First-principles data

Crystal & Space group & Theory & Result \\
\hline
triclinic MnHg$_{2}$RbBr$_{8}$ & #2 & r2SCAN+U+rVV10 & hole effective mass m$_{h}$* at 13° from the (001) normal 0.81 mₑ; m*$_{h}$ (14° off [1−10]) 1.7 mₑ; m*$_{h}$ (6° off [110]) 8.0 mₑ \\
orthorhombic YNaSiO$_{4}$ & #62 & r2SCAN & b-axis hole effective mass 1.6 mₑ; c-axis hole mass m$_{h}$,c 3.9 mₑ \\
rhombohedral ULi$_{6}$O$_{6}$ & #166 & r2SCAN & hole effective mass in the ab plane 4.2 mₑ; c-axis hole mass m$_{h}$,c 2.2 mₑ \\
triclinic Ti$_{2}$ON$_{2}$ & #1 & r2SCAN & m*$_{h}$ (3° off [011]) 0.59 mₑ; m*$_{h}$ (5° off [101]) 2.5 mₑ; m*$_{h}$ (4° off [110]) 5.5 mₑ \\
CuZn2SbSe4 & I-42m & r2SCAN+rVV10 & hole effective mass in the ab plane 0.65 mₑ; c-axis hole mass m$_{h}$,c 0.93 mₑ \\
monoclinic C$_{6}$H$_{8}$N$_{2}$O$_{3}$S & #14 & r2SCAN+rVV10 & b-axis hole effective mass 3.6 mₑ; m$_{h}$* (22° from a*) 8.3 mₑ; m*$_{h}$ (5° off [10−1]) 17 mₑ \\
tetragonal BeHgSe$_{2}$ & #115 & r2SCAN & hole effective mass in the ab plane 0.59 mₑ; c-axis hole mass m$_{h}$,c 0.63 mₑ \\
orthorhombic MgLa$_{2}$O$_{4}$ & #64 & r2SCAN & effective hole mass parallel to a 1.2 mₑ; b-axis hole effective mass 4.8 mₑ; c-axis hole mass m$_{h}$,c 10 mₑ \\